Calculated properties

| Crystal | Space group | Method | Permittivity at 633 nm (ε1) | Permittivity at 633 nm (ε2) |
|---|---|---|---|---|
| Sr2Zn4Ga3Ge | P-4m2 | r2SCAN | -1.3 | 13 |